Calculated properties

Task: estimate the r2SCAN+rVV10 result for Zr(NEtMe)4 adsorbed on bare monoclinic ZrO2(-111) (coverage 0.75 per nm², intact).
Answer: length of the shortest adsorbate-to-surface C-Zr bond 2.91 Å, length of the shortest adsorbate-to-surface Zr-O bond 2.16 Å, length of the shortest adsorbate-to-surface N-Zr bond 2.33 Å, length of the shortest adsorbate-to-surface H-Zr bond 2.29 Å, largest change in d(Zr–N) from the free to the adsorbed molecule 0.271 Å and largest change in d(C–N) from the free to the adsorbed molecule 0.025 Å